Calculated properties

Within PET-MAD-S 1.6 (machine-learned potential), Mg$_{2}$AgInSe$_{4}$ (I-42m) is found to have a volume of 27.1 Å³ per atom. LiMgRh2Zn2 (P1) was studied in PET-MAD-S 1.6 (machine-learned potential), where its volume equals 13.8 Å³ per atom. Within r2SCAN meta-GGA, Cs$_{2}$CdNiF$_{6}$ (Fm-3m) (remark: not the ground state) is found to have a volume of 16.1 Å³ per atom. Within HSE06 hybrid DFT, Co5Ir7 (Cmmm) (remark: doubtful: the cell isn't fully relaxed) is found to have a volume of 13.5 Å³ per atom.